Calculated properties

r²SCAN+rVV10 gives MoO2Cl2 adsorbed on a full inhibitor layer of butyltrihydroxysilane (bound by Si(nBu)(OH)3 + OH* → SiC4H11O3* + H2O; 3.6 per nm²), less one molecule per cell, on amorphous Al2O3 with 7.2 OH per nm² (1.11 nm² cell) (remark: one patch of a glass that a learned potential made; the reference layer relaxed to a lower form; the slab has a lower form) a shortest distance from the molecule's O to the surface's H of 1.72 Å, a closest approach of the molecule's Mo to any inhibitor O atom of 2.29 Å, a h(Mo) of the precursor above the uppermost heavy atom of the unperturbed layer of -3.0 Å and a Bader charge of the adsorbate of -0.09 e.
r²SCAN+rVV10 gives Si(NCO)4 adsorbed on amorphous SiO2 with 4.1 OH per nm² (1.45 nm² cell) (remark: one patch of a glass that a learned potential made; the reference surface relaxed to a lower form; the slab has a lower form) a shortest distance from the molecule's O to the surface's H of 1.94 Å and a Bader charge of the adsorbate of 0.00 e.